DFT results

r2SCAN+U predicts that TiUNaO$_{5}$ (space group C2/c) has a net spin moment of 0.00 μ_B/atom.
r2SCAN gives In$_{6}$ZrSc$_{5}$ (space group Immm) a net spin moment of 0.00 μ_B/atom.
r2SCAN+U+rVV10 predicts that CoSrKCl$_{5}$ (space group C2/c) has a net spin moment of 0.38 μ_B/atom.
r2SCAN predicts that Al$_{2}$NiSc$_{6}$ (space group P$\bar{6}$2m) has a net spin moment of 0.35 μ_B/atom.
r2SCAN gives Pt$_{9}$MnHf$_{2}$ (space group P4/mmm) a net spin moment of 0.00 μ_B/atom.
r2SCAN predicts that Zn$_{6}$Co$_{6}$Y (space group Immm) has a net spin moment of 0.67 μ_B/atom.
r2SCAN gives RhFeSrP$_{2}$ (space group I$\bar{4}$m2) a net spin moment of 0.00 μ_B/atom.
r2SCAN predicts that BaRh3Cu2 (space group P6/mmm) has a net spin moment of 0.00 μ_B/atom.
r2SCAN gives Ti3NiPd2 (space group Cmmm) a net spin moment of 0.00 μ_B/atom.
r2SCAN gives Mo$_{2}$Gd$_{2}$C$_{3}$ (space group C2/m) a net spin moment of 0.00 μ_B/atom.
r2SCAN+rVV10 predicts that TiPu$_{2}$K$_{2}$S$_{6}$ (space group C2/m) has a net spin moment of 0.91 μ_B/atom.
r2SCAN+U gives CaVP4O12 (space group C2/c) a net spin moment of 0.17 μ_B/atom.
r2SCAN gives Co$_{4}$Ca$_{3}$P$_{4}$ (space group I$\bar{4}$3m) a net spin moment of 0.18 μ_B/atom.
r2SCAN predicts that RhVHf$_{2}$ (space group P4/mmm) has a net spin moment of 0.00 μ_B/atom.
r2SCAN predicts that GaV$_{7}$ (space group I4/mmm) has a net spin moment of 0.00 μ_B/atom.
r2SCAN+rVV10 predicts that C$_{8}$H$_{6}$Br$_{2}$CuN$_{2}$ (space group C2/m) has a net spin moment of 0.00 μ_B/atom.